DFT results

Crystal & Symmetry & Case & Functional & Calculated electronic band gap [eV] \\
\hline
cristobalite-type BPO4 & I-4 & - & LDA & 7.73 \\
tetragonal perovskite BaO3Pb(1 0 0) slab & - & 6.0 Å thin film & PBEsol & 0.90 \\